* H-terminated Si(111) (one H per surface Si) after addition of 0.9 HF per nm², recoil ejection of SiF from the surface, kick along the outward normal to the group SiF as a whole, which has 3 Si-Si bonds to the surface and whose Si lies 1.63 Å below the highest atom, 1.15 nm² cell at 0 K, one trajectory after a recoil of 9.024 eV: r2SCAN molecular dynamics force pulling the SiF back (at 121.26 fs) 0.24 eV/Å